DFT results

compound; symmetry; case; functional; remark; result
Hf2PbSrO6; Amm2; N_O center (site 4 of 4), 1 in 18; optB88-vdW; -; "net spin moment of the cell 1 μB; largest spin moment on one atom 0.478 μB"
Cd5Zn2Se7; R3m; -; DFT (r2SCAN); -; formation energy -0.76 eV/atom
CoFeMnV; F-43m; Co_V^0 center, 32-atom cell, from the pure elements; DFT (r2SCAN); doubtful; formation energy -0.16 eV
Zr2HfS6; P-3m1; (11-20)-oriented surface, 7.0 Å film; MACE-MPA-0 (machine-learned potential); -; surface energy 0.36 J/m2